Compound & Symmetry & Case & Method & Remark & Result \\
\hline
ordered PdGe0.5Si0.5 & C222, #21 & - & PBEsol & - & density of states within about 0.2 eV of the Fermi level 0.363 states/eV per atom; mean Fermi velocity 5.178 10⁵ m/s \\
Cu2PbSnS5 & P3m1, #156 & at 2 GPa & rSCAN & - & density of states within about 0.2 eV of the Fermi level 0.642 states/eV per atom \\
ordered Hf1.5Zr0.5N & Amm2, #38 & at 15 GPa & r2SCAN+rVV10 & - & density of states within about 0.2 eV of the Fermi level 0.383 states/eV per atom \\
CuZnAsF & P3m1 & at 6 GPa & PBEsol & - & density of states within about 0.2 eV of the Fermi level 0.293 states/eV per atom; mean Fermi velocity 6.349 10⁵ m/s \\
CoAu2CuSn4 & P2/m, #10 & +1.5% uniaxial strain along [001], other dimensions held & PBEsol & - & density of states within about 0.2 eV of the Fermi level 0.531 states/eV per atom; energy relative to the unstrained cell 1.907 meV/atom; uniaxial stress, positive in tension 2.122 GPa \\
CoAuGeSi & Pmn21 & -3.6% biaxial strain in the (010) plane, other dimensions held & PBE & - & density of states within about 0.2 eV of the Fermi level 0.340 states/eV per atom \\
ZrSe2 & Fm-3m, #225 & - & GFN1-xTB (tight binding) & - & density of states within about 0.2 eV of the Fermi level 2.823 states/eV per atom; mean Fermi velocity 0.667 10⁵ m/s; energy relative to the P21/c structure 107.2 meV/atom \\
ScIrSi3 & I4mm, #107 & +3% uniaxial strain along [110] & PBEsol & - & density of states within about 0.2 eV of the Fermi level 0.326 states/eV per atom; energy relative to the unstrained cell 4.025 meV/atom; uniaxial stress, positive in tension 2.785 GPa \\
MgMo4Al & C2/m & -1.2% biaxial strain in the (001) plane & PBEsol & - & density of states within about 0.2 eV of the Fermi level 0.773 states/eV per atom; energy relative to the unstrained cell 3.837 meV/atom; mean in-plane stress, positive in tension -3.008 GPa \\
Ti4GaC2Bi & P-6m2, #187 & +0.75% uniaxial strain along [0001] & RPBE & - & density of states within about 0.2 eV of the Fermi level 0.495 states/eV per atom; energy relative to the unstrained cell 0.244 meV/atom; uniaxial stress, positive in tension 1.324 GPa \\
FeCo2Pt & Pmm2, #25 & - & PBE & - & density of states within about 0.2 eV of the Fermi level 0.886 states/eV per atom; mean Fermi velocity 2.655 10⁵ m/s; spin polarisation near the Fermi level -59.13 %; largest spin moment on one atom 2.713 μB \\
Ir4PtNi2Al & R-3m, #166 & - & optB88-vdW & - & density of states within about 0.2 eV of the Fermi level 1.317 states/eV per atom \\
WTiO4 & Cmmm & +1% uniaxial strain along [001] & PBEsol & - & density of states within about 0.2 eV of the Fermi level 0.597 states/eV per atom; energy relative to the unstrained cell 0.938 meV/atom; uniaxial stress, positive in tension 2.893 GPa \\
PdCoSi & P-62m & - & r²SCAN & - & density of states within about 0.2 eV of the Fermi level 0.875 states/eV per atom \\
BiTaS2Se2 & Cm, #8 & +1.5% uniaxial strain along [010] & PBE+D3(BJ) & - & density of states within about 0.2 eV of the Fermi level 0.246 states/eV per atom; energy relative to the unstrained cell 1.419 meV/atom; uniaxial stress, positive in tension 1.331 GPa \\
LaPd2As2 & I4/mmm & +1% biaxial strain in the (001) plane & LDA & - & density of states within about 0.2 eV of the Fermi level 0.315 states/eV per atom; energy relative to the unstrained cell 1.542 meV/atom; mean in-plane stress, positive in tension 1.240 GPa \\
NaCl-type InP & - & - & PBEsol & - & density of states within about 0.2 eV of the Fermi level 0.519 states/eV per atom; mean Fermi velocity 7.542 10⁵ m/s; energy relative to the wurtzite structure 179.9 meV/atom \\
Ta2TiC3 & P-3m1, #164 & -3% uniaxial strain along [0001] & PBEsol & - & density of states within about 0.2 eV of the Fermi level 0.315 states/eV per atom; energy relative to the unstrained cell 14.68 meV/atom; uniaxial stress, positive in tension -14.30 GPa \\
Ru5Cu2Al3 & P2/m, #10 & at 20 GPa & PW91 & - & density of states within about 0.2 eV of the Fermi level 0.971 states/eV per atom \\
AuNiPdSn & P3m1, #156 & - & PBE & doubtful & density of states within about 0.2 eV of the Fermi level 0.566 states/eV per atom \\
Eu3PBi & P-6m2, #187 & - & WC & - & density of states within about 0.2 eV of the Fermi level 1.280 states/eV per atom; spin polarisation near the Fermi level 97.52 %; largest spin moment on one atom 6.800 μB \\
CePtSi2 & Cmcm & - & PBE & doubtful & density of states within about 0.2 eV of the Fermi level 1.448 states/eV per atom \\
CoNbAl6 & C2/m & - & LDA & - & density of states within about 0.2 eV of the Fermi level 0.437 states/eV per atom \\
ordered GaP0.5Sb0.5 & P3m1, #156 & on the lattice of Ga2AsSb & AM05 & - & density of states within about 0.2 eV of the Fermi level 0.053 states/eV per atom \\